Computed values

monoclinic HfO2 (space group P21/c), Lu on Hf's site next to interstitial Cu, charge -1, spin 1/2, about C1 symmetry, nucleus: Hf with 7 O at 2.03 to 2.28 Å, 4.31 Å from the atom with the most spin
functional: HSE06
remark: hardly checked against measurements for such a metal; this charge is never the stable one; the orbital term is left out, and may be large; the isotropic part lacks core polarization
isotropic component of the ¹⁷⁷Hf hyperfine tensor: 41.2 MHz
axial part (A∥ − A$_{iso}$)/2 of the ¹⁷⁷Hf hyperfine tensor: 1.17 MHz